Simulation summary

VInO4, (001)-oriented slab, about 7 Å thick, with sulfur in place of the outermost oxygen; LDA; workfunction 5.37 eV
RuTaLiSi (space group F-43m), (110) surface plane, 6.4 Å thick; PBEsol; workfunction 3.72 eV
Ga4PdSc5 (space group P4/mmm), (110) surface plane, 4.7 Å thick; r2SCAN; workfunction 3.77 eV
GdP (space group Fm-3m), (110) surface, 10.0 Å film; PBEsol+SOC; workfunction 3.67 eV
AcSbOSe2 (space group P4/nmm), ultrathin sheet, thickness of 2 layers; LDA; workfunction 5.19 eV
Ti3Bi (space group I4/mcm), (101) surface, 11.8 Å film; LDA; workfunction 3.82 eV
RhIrW (space group P21/m), (010) surface plane, 6.5 Å thick; mBEEF; workfunction 5.09 eV
FeCoNi3 (space group Cmcm), (001) surface, 6.9 Å film; r2SCAN; workfunction 4.64 eV